PET-MAD, on structures that it relaxed and DFT didn't predicts that the (0001) facet of Sc<sub>2</sub>Ta<sub>3</sub>Hg<sub>2</sub>C<sub>4</sub> (space group P-3m1) (remark: on (0001), next to Hg) has a MLIP energy of adjacent coadsorbed H<sub>2</sub>O fragments (MLIP-relaxed structures) of 0.57 eV.
PET-MAD, on structures that it relaxed and DFT didn't predicts that the (001) surface of TaVO5 (space group P4/n) (remark: on (001), O next to V, H to O) has a MLIP energy of adjacent coadsorbed H<sub>2</sub>O fragments (MLIP-relaxed structures) of 0.52 eV.
PET-MAD, on structures that it relaxed and DFT didn't gives the (001) facet of Pt<sub>3</sub>Ag<sub>2</sub>Au<sub>4</sub> (space group Cm) (remark: on the PtAgAu side of (001), O next to Ag and Pt, H to Pt) a MLIP energy of adjacent coadsorbed H<sub>2</sub>O fragments (MLIP-relaxed structures) of 0.03 eV.
PET-MAD, on structures that it relaxed and DFT didn't predicts that the (1015) facet of Co<sub>4</sub>Ni<sub>3</sub>Pt<sub>8</sub> (space group I4/mmm) (remark: on (1 0 15), O next to Co and Pt, H to Pt) has a MLIP energy of adjacent coadsorbed H<sub>2</sub>O fragments (MLIP-relaxed structures) of -0.25 eV.
PET-MAD, on structures that it relaxed and DFT didn't gives the (100) facet of La<sub>2</sub>TiO<sub>5</sub> (space group P2<sub>1</sub>/c) (remark: on (100), O next to La and Ti, H to O) a MLIP energy of adjacent coadsorbed H<sub>2</sub>O fragments (MLIP-relaxed structures) of -1.14 eV.
PET-MAD, on structures that it relaxed and DFT didn't gives the (0001) facet of Sm<sub>18</sub>Si<sub>4</sub>As<sub>17</sub> (space group R-3m) (remark: on (0001), next to Si) a MLIP energy of adjacent coadsorbed H<sub>2</sub>O fragments (MLIP-relaxed structures) of -0.95 eV.